{"formula": "4H-SiC (space group P6₃mc) with 1.56% of the Si atoms replaced by Al (7.6×10²⁰ cm⁻³)", "case": "periodic array of neutral dopants, site beside 4 C (hexagonal), at the undoped r2SCAN lattice, site symmetry 3m, no spin-orbit coupling", "xc": "DFT-r2SCAN", "remark": "not checked against measurements; another form is close in energy, and other methods may prefer it", "Fermi energy below the valence band edge for jellium doping of the pure host to the same hole density [eV]": 0.134}
{"formula": "4H-SiC (P63mc) with Ga on 2.08% of the Si sites (1.0×10²¹ cm⁻³)", "case": "periodic array of neutral dopants, site beside 4 C (hexagonal), at the undoped r2SCAN lattice, site symmetry 3m, no spin-orbit coupling", "xc": "TASK on r²SCAN geometries", "remark": "not checked against measurements; another form is close in energy, and other methods may prefer it", "energy of the VBM above the Fermi level for the undoped host at the same hole concentration, assuming rigid bands [eV]": 0.168, "electronic density of states at EF from the undoped band structure, held rigid with the same number of valence band holes [per eV per cm³]": 9e+21}